{"formula": "N3Ti2V(010) surface", "sg": "P21/m", "case": "5.9 Å thick film", "xc": "optB88-vdW", "density of states N(E) averaged over approximately EF ± 0.2 eV [states/eV per atom]": 0.621}
{"formula": "Cd2Zn4S5Se", "sg": "Cm", "case": "neutral Cd interstitial, 36-atom cell, from the pure elements", "xc": "r2SCAN+D3(BJ)", "E_form [eV]": 3.52}
{"formula": "GaO5SrW(110) surface", "sg": "C2/c", "case": "10.3 Å thick film", "xc": "HISS", "remark": "doubtful: it includes the strain energy of another functional's geometry", "surface energy per unit area [J m⁻²]": 0.77}
{"formula": "H6LiRb2Rh", "sg": "P-3m1", "case": "neutral Rh vacancy (V_Rh), 60-atom simulation cell, with respect to the elemental phases", "xc": "r2SCAN+rVV10", "E_form [eV]": 9.46}